Calculated properties

Task: estimate the r²SCAN+rVV10 result for MgZn13P4Se8 [#111].
Answer: E_form -0.62 eV/atom

Q: What does r2SCAN give for Ga15MoN16 [#8]?
A: The E_form is -0.54 eV/atom.